OH-terminated amorphous SiO2 (4.1 OH nm⁻²), reaction [C2H3O2]* + HfCp2Me2 → Me* + [C2H3O2]Hf(C5H5)2Me (HfCp2Me2 = bis(cyclopentadienyl)dimethylhafnium) at a full inhibitor layer of acetic acid (bound by AcOH + OH* → C2H3O2* + H2O; 3.4 per nm²), 1.45 nm² surface unit cell, gas-phase pressure of 10 Pa by transition-state theory on HSE06-D3(BJ)//r2SCAN+rVV10 (remark: not checked against measurements; a higher saddle may lie on the way; an unconfirmed saddle; one patch of a glass that a learned potential made; the slab has a lower form; with estimated vibrations) => activation energy of the reaction from the adsorbed state, from the local Arrhenius slope at 250 °C 1.09 eV, log10 of the forward rate constant from the adsorbed state (s⁻¹) at 250 °C 1.4, log10 of the rate constant of the reverse reaction in s⁻¹ at 250 °C -6.6, log10 of the reaction probability per surface collision at 250 °C -9.7
Ti-doped polar orthorhombic HfO2 (Pca2₁) with Ti on 9.38% of cation sites, relaxed lattice parameters and positions (zero stress), one Hf29Ti3O64 SQS, no configurational averaging by DFT (r2SCAN) (remark: not checked against measurements) => calculated VBM–CBM gap (counting any defect levels) 3.40 eV
Al0.67Sc0.33N (wurtzite), Ga content 16.7% of cation sites, (0001) film, +3% biaxial strain, one Al24Sc16Ga8N48 SQS by DFT-PBEsol (remark: not checked against measurements) => open-circuit longitudinal sound velocity along the c axis 7.64 km s⁻¹
gas-phase fragmentation of Ti(SiH3)4 into separated Ti(SiH3)3⁺ (isomerized) and SiH3⁻ ions by inelastic electron scattering by ωB97M-V//ωB97X-D3(BJ) (remark: not checked against measurements; unsure, as CCSD(T) disagrees) => 0 K thermochemical limit for the reaction 5.65 eV
amorphous oxide of In and Ga in the atomic ratio 3:1, Ga atom (bonded to 5 O; 3.83 Å from the defect) at an O vacancy (charge 0; the missing O was bonded to 3 In and 1 Ga; nearest metals Ga at 1.6 Å, In at 1.9 Å, In at 2.4 Å, In at 2.5 Å and In at 3.7 Å) by LAK on r2SCAN geometries (remark: such values missed their lab check; a learned potential made the glass) => gallium-71 quadrupolar coupling C_Q 13.7 MHz
the aqueous half-reaction [Fe(C2H3N3)(H2O)5]³⁺ + e⁻ ⇌ [Fe(C2H3N3)(H2O)5]²⁺, ligand, in any protonation state: 1,2,4-triazole by PBE0-D3(BJ)/SMD//B3LYP-D4 with 12 explicit outer waters (remark: the method's mean absolute error on like measurements is 0.19 V) => E°_red (vs. SHE) 1.12 V
slab model of the monoclinic Hf0.5Zr0.5O2 (011) surface (P21/c, free-standing, 6 cation layers), clean surfaces, Hf and Zr occupying alternate lattice planes by r2SCAN+rVV10 (remark: not checked against measurements) => effective coordination number (ECoN) of cation layer 1, counted from the surface (average of the two surfaces) 5.25, effective coordination number (ECoN) of cation layer 2, counted from the surface (average of the two surfaces) 6.45, effective coordination number (ECoN) of cation layer 3, counted from the surface (average of the two surfaces) 6.8
Al3Zr in I4/mmm, Ti on Zr's site, D023 structure by DFT (r2SCAN) => ΔV_rel, 200-site supercell -6.5 Å3, d_min(defect–Al) 2.78 Å, Q_Bader(Ti), defect atom 0.93 e
SiO2/Si(111), Si atom (bonded to 1 H at 1.49 Å and 3 Si at 2.34 to 2.35 Å; 0.8 Å into the Si from the interface) in a stack by r2SCAN ΔSCF on HSE06 geometries (remark: atoms' shifts narrowly missed their lab check; one small model of the interface; the frozen core made Si's shifts 12% too large in test molecules) => Si 2p CLS vs. mean BE inside the Si 0.08 eV
wurtzite GaN, silver interstitial (Ag(i)), lowest-energy configuration for each charge state by hybrid DFT (HSE06) (remark: not checked against measurements) => relaxation volume in charge state +2 with the Fermi level at the valence band maximum 20.5 Å3, defect relaxation volume in charge state +2 at E_F = E_CBM 32.7 Å3, slope of defect formation energy vs. (001) biaxial tensile strain, charge state +2, Fermi level at VBM -385 meV/%, rate of change of the formation energy with uniaxial-stress tensile strain along [100], q = +2, Fermi energy at the valence band edge, lowest value over orientations -135 meV/%, max. dE_f/dε over orientations (uniaxial stress ∥ [100], tensile ε > 0, q = +2, E_F = E_VBM) -123 meV/%
4-atom Ag cluster on the Ru(0001) surface, unreacted on the surface by RPBE (remark: the same calculation in r2SCAN+rVV10 missed its lab check) => energy of the heaped or upright form less the flat-lying form 0.59 eV
a-InGaZnO (In:Ga:Zn = 4:2:3), Zn atom (bonded to 4 O at 1.94 to 2.06 Å), quenched sample no. 6, free of defects by HSE06 on r2SCAN geometries (remark: such values missed their lab check; a learned potential made the glass) => nuclear quadrupole coupling constant C_Q of ⁶⁷Zn -21.8 MHz
hydroxylated α-Al2O3(0001), with 15.3 bridging OH per nm², reaction O-H* + Hf(NEt2)4 → O-Hf(NEt2)3* + HNEt2 (first ligand exchange), 1.37 nm² cell by HSE06-D3(BJ)//r2SCAN+rVV10 (remark: not checked against measurements; other bonds change too) => reaction energy after desorption of the gaseous product, relative to the separated reactants -1.81 eV
amorphous InGaZnO4 of low density (5.53 g/cm³), H on metal at an O vacancy holding one H (charge +1) by HSE06 on r2SCAN geometries (remark: such values missed their lab check, which had only other elements; a learned potential made the glass; some sites aren't minima in HSE06; some sites include a lasting rearrangement of the glass) => size of the quadrupole coupling C_Q of ²H (mean over the 6 sites where it's bonded to 1 In and 1 Ga) 0.061 MHz
O vacancy in a sandwich of monoclinic HfO2(010) between Pt(111) electrodes, in m-HfO2, 4.5 Å from the outermost atomic plane of the electrode at interface 2, coordinated by 3 Hf, 9.4×10¹³ cm⁻² by LAK (remark: one site in one model; includes a wider rearrangement of the stack; run without spin; only its sign was checked against measurements) => electron injection barrier shift (positive = EWF increase) -0.39 eV
Si(110) covered with hydrogen except at the reacting site, band of the rock of CH3 bonded to Si (mixed with the wag of SiH2 bonded to C and Si; the higher in wavenumber of 2 such; 2 modes per cell) at the reacting site after the step SiH3CH3(g) → SiH2CH3* + H* (at two bonded surface atoms (bare Si and bare Si)), cell area 1.3 nm² by DFT-PBEsol (remark: the product may have lower forms) => intensity-weighted mean harmonic frequency 827 1/cm
an extra Ga atom in borosilicate glass with four B to 15 Si, charge +1, Fermi level at mid-gap, mean over cells' lowest sites by r2SCAN+rVV10 on r2SCAN geometries (remark: not checked against measurements; the glass is a bond-switching model) => E_sol (ref. bulk Ga) 0.94 eV, solution energy relative to a free Ga atom -2.09 eV
the gas-phase reaction TaCl4(NMe2) → TaCl4 + NMe2 by a collision-limit estimate on ωB97M-V//PBE0-D3(BJ) (remark: not checked against measurements) => maximum possible log10 k∞ at 200 °C, k∞ in s⁻¹ -13.4, maximum possible log10 k∞ at 300 °C, k∞ in s⁻¹ -7.7, maximum possible log10 k∞ at 400 °C, k∞ in s⁻¹ -3.8
aqueous cleavage of the Al-O bond of [Al(OH)3-OSi(OH)3]⁻ (a cluster model of a silicate of Al) by water, microsolvated by 3 additional waters, hydrolysis in pure water by PBE0-D3(BJ)/SMD//B3LYP-D4 (remark: this method missed its lab check; the change with temperature is unreliable; the metal has fewer neighbors than in many solids, so may react far more easily than its film; the metal may hold too few waters; ωB97M-V's barriers on metals are below measured ones; forms with a further bridge, which can be much lower, were left out) => log₁₀(k_TST/s⁻¹) per bond (pure H₂O, 80 °C) 2.3, log₁₀(k_TST/s⁻¹) per bond (pure H₂O, 160 °C) 2.3
OH-terminated amorphous TiO2 (4.1 OH nm⁻²), reaction BuSH → SBu* + H* (by S-H scission; BuSH = butanethiol), 1.46 nm² surface unit cell, gas-phase pressure of 10 Pa by transition-state theory on ωB97M-V//r2SCAN+rVV10 (remark: r2SCAN+rVV10 missed its lab check on sticking probabilities; one patch of a glass that a learned potential made; the product can fall back, so it assumes a further step that takes 1 s; the product is barely a minimum; with estimated vibrations) => log10(r_net / s⁻¹) per site at 150 °C, competing reactions neglected -7.4, log10(r_net / s⁻¹) per site at 250 °C, competing reactions neglected -8.8, log10(r_net / s⁻¹) per site at 350 °C, competing reactions neglected -9.8, log10(r_net / s⁻¹) per site at 450 °C, competing reactions neglected -10.5
OH-covered wurtzite CoO(0001) (5.7 bridging OH/nm²) as a model for the native oxide on Co, reaction Hf(OiPr)4 → Hf(OiPr)3* + OiPr* (Hf(OiPr)4 = tetraisopropoxohafnium), 1.40 nm² surface unit cell, gas-phase pressure of 10 Pa by transition-state theory on rev-vdW-DF2//r2SCAN+rVV10 (remark: this method missed its lab check on sticking probabilities; includes a rearrangement of the surface; the product can fall back, so it assumes a further step that takes 1 s; the saddle may be that of another motion; this method nearly closes the oxide's gap; with estimated vibrations) => log10(r_net / s⁻¹) per site at 150 °C, competing reactions neglected -2.7, log10(r_net / s⁻¹) per site at 250 °C, competing reactions neglected -2.1, log10(r_net / s⁻¹) per site at 350 °C, competing reactions neglected -1.9, log10(r_net / s⁻¹) per site at 450 °C, competing reactions neglected -3.6
gas-phase reaction PH2(NEt2) → PH2(NHEt) + C2H4 by r2SCAN-D4//PBE0-D3(BJ) (remark: not checked against measurements) => ΔH(298 K) of reaction 76.7 kJ/mol
reaction SiF3(CH2SiH3) + H2O → SiH3(CH3) + SiF3(OH) in aqueous solution, 1 molar in pure water, molecules treated as undissociated, explicit solvent omitted by LC-ωPBE-D3(BJ)/SMD//B3LYP-D4 (remark: checked against only a few measurements) => Gibbs free energy of reaction at 25 °C -75.0 kJ/mol
gas-phase dissociative electron attachment e⁻ + MgEt(NH2) → Mg(NH2)⁻ + C2H5 by CCSD(T)//ωB97X-D3(BJ) (remark: not checked against measurements) => 0 K thermochemical limit for the reaction 1.36 eV
ferroelectric o-phase (Pca21) ZrO2 (001) layer between two grounded Al (111) contacts, single-domain film of 8 cation layers, sharp interfaces, fcc Al electrodes strained to the film lattice, P relative to cubic fluorite by r2SCAN+rVV10 (remark: not checked against measurements) => average out-of-plane polar displacement of cations relative to anions in the bulk 0.29 Å
O vacancy near the SiO2/GaN interface, polar faces of GaN, 5.9 Å into amorphous SiO2 from interface 2 (N face, (000-1), of GaN), site bonded to 2 Si by hybrid DFT (HSE06) (remark: one site in one model; a metastable level; includes a wider rearrangement of the stack; not converged with the cell's size; this method missed its lab check) => ε(+2/+1) − E_VBM, GaN 2.65 eV, distance below the GaN CBM of the Fermi level at which charge states +2 and +1 have equal formation energy 0.56 eV, +2/+1 trap level above the valence band edge of amorphous SiO2 3.68 eV, (+2/+1) charge transition level below the CBM of amorphous SiO2 3.80 eV, ε(+1/0) − E_VBM, GaN 1.81 eV, distance below the GaN CBM of the Fermi level at which charge states +1 and 0 have equal formation energy 1.40 eV
vacancy-compensated Sb-doped Pca2₁ Hf0.5Zr0.5O2, Sb on 12.5% of cation sites and vacancies on 3.12% of O sites, stress-free, single Hf14Zr14Sb4O62 special quasirandom structure, collective polarization reversal through the Pbcm intermediate with oxygen crossing the cation planes by DFT (r2SCAN) (remark: not checked against measurements) => polarization reversal barrier 182.1 meV per formula unit, relative energy of the reversed state (initial state = 0, dopants not redistributed) 38.7 meV per formula unit, spontaneous polarization P_s (half the switched charge along c) 77.1 μC/cm2
F out-diffusion at the Al/Sc-terminated Al3Sc(111) surface, areal density 1.1 F atoms/nm², from the strongest binding site no more than 2.15 Å below the surface to the strongest one on it by r2SCAN+rVV10 on rescaled rev-vdW-DF2 geometries (remark: not checked against measurements) => effective barrier for the overall process, ZPE not included 0.11 eV
bare m-ZrO2(-111) surface, surface Zr atom (bonded to 6 O, and to F and C of the adsorbate; 1.2 Å below the adsorbate-free surface's top heavy atom) beside reacted hexafluorobutadiene (split into C4F4 (on O and Zr) and 2 × F (on Zr)), at a coverage of 0.75/nm² by HSE06 ΔSCF on r2SCAN+rVV10 geometries (remark: its lab check passed, but had no case like this; its calibration, in a metal, may not carry over; other products may be lower; less sure for a transition metal in a compound) => Zr 3d5/2 BE (vs. E_vac of the adsorbate-free surface, one-point calibration to experiment) 186.79 eV
amorphous In-Ga oxide (In:Ga = 1:2), O atom (bonded to 1 In and 2 Ga; to 2 In and 2 Ga without the defect; 3.92 Å from the defect) at an O vacancy (charge +2; the missing O was bonded to 1 In and 2 Ga; nearest metals Ga at 1.7 Å, Ga at 1.9 Å, In at 2.2 Å, In at 3.2 Å and Ga at 3.5 Å) by DFT (r2SCAN) (remark: not checked against measurements; a learned potential made the glass; without the cell's charged background, about 0.2 eV higher per unit of positive charge; with the core hole its sign may differ) => initial-state ΔBE(O 1s) vs. the O mean in the defect-free film -0.17 eV, initial-state contribution to the O 1s binding energy shift, referenced to the same atom with no defect present 0.22 eV
h-BN-like ZnO with 8.33% Be substitution on the cation sublattice, layers constrained to be planar, relaxed lattice parameters and positions (zero stress), one Zn44Be4O48 SQS, no configurational averaging by r2SCAN+rVV10 => effective coordination number of Zn 4.2, mean bond length around Zn 2.005 Å, effective coordination number of Be 3.0, mean bond length around Be 1.624 Å, effective coordination number of O 3.6, mean bond length around O 1.928 Å
an O vacancy in amorphous In-Ga-Zn oxide (In:Ga:Zn = 5:1:3), 168-atom sample no. 5 by HSE06 (relaxed in HSE06) + transition-state theory with r2SCAN prefactors (remark: a learned potential made the glass; not checked against measurements) => log10 D_eff [cm²/s] (T = 100 °C, E_F = CBM, trapping at q = 0) -20.3, log10 D_eff [cm²/s] (T = 200 °C, E_F = CBM, trapping at q = 0) -16.2, log10 D_eff [cm²/s] (T = 300 °C, E_F = CBM, trapping at q = 0) -13.5, log10 D_eff [cm²/s] (T = 400 °C, E_F = CBM, trapping at q = 0) -11.7